{"compound": "trigonal barium lanthanum palladium antimonide (BaLaPd2Sb2)", "space_group": "No. 164", "system": "Pb_Sb center, substitution level 1/8", "method": "r²SCAN", "remark": "doubtful", "ΔE_sub [eV]": 1.42}